crystal & symmetry & case & method & remark & result \\
\hline
Hf4Si3Ge & Pm, No. 6 & at the lattice parameters of Pt4Si3Ge & SevenNet-0 (machine-learned potential) & without LO-TO splitting & highest zone-center phonon frequency 463 cm⁻¹ \\
CaNiPN & P4/nmm, No. 129 & - & MACE-MPA-0 (machine-learned potential) & - & bulk modulus 115 GPa \\
Be2GeTiP4 & I-4 & - & PBEsol & - & volume 17.8 Å³ per atom \\
Na2HgBr2I2 & P1, No. 1 & - & r2SCAN & without LO-TO splitting & highest zone-center phonon frequency 183 cm⁻¹ \\